{"compound": "monoclinic HfO2 (P21/c) alloyed with Mg and Mo at 3.12% and 3.12% of the metal sites, respectively", "system": "σ = 0, single SQS configuration, Hf30MgMoO64", "method": "HSE06 on r2SCAN+rVV10 geometries", "remark": "not checked against measurements", "relative energy with respect to the ferroelectric Pca2_1 phase [meV per formula unit]": -66.2}
{"compound": "monoclinic Hf0.5Zr0.5O2 (P21/c) alloyed with Sr and W at 6.25% and 6.25% of the metal sites, respectively", "system": "σ = 0, single SQS configuration, Hf14Zr14Sr2W2O64", "method": "r²SCAN", "remark": "not checked against measurements", "relative energy with respect to the ferroelectric Pca2_1 phase [meV per formula unit]": -35.1}
{"compound": "antipolar orthorhombic ZrO2 (space group 61, Pbca) with Al occupying 12.5% of cation sites and compensating vacancies on 3.12% of O sites, dopant layers filling adjacent cation planes in turn along the polar phase's c axis", "system": "variable-cell relaxation to zero stress, Zr28Al4O62 supercell", "method": "r²SCAN", "remark": "not checked against measurements; the polar phase is strongly distorted", "relative energy with respect to the ferroelectric Pca2_1 phase [meV per formula unit]": 30.2}
{"compound": "monoclinic (P21/c) HfO2 with S on 1.56% of the anion sites", "system": "stress-free, Hf32O63S cell", "method": "HSE06 on r2SCAN+rVV10 geometries", "remark": "not checked against measurements", "relative energy with respect to the ferroelectric Pca2_1 phase [meV per formula unit]": -67.7}
{"compound": "(Ca, W)-codoped t-HfO2 (P42/nmc) with dopants on 6.25% and 6.25% of cation sites, respectively", "system": "σ = 0, single SQS configuration, Hf28Ca2W2O64", "method": "LDA", "remark": "the same calculation in r2SCAN+rVV10 missed its lab check; the tetragonal cell is distorted, and is tetragonal only on average", "relative energy with respect to the ferroelectric Pca2_1 phase [meV per formula unit]": 19.9}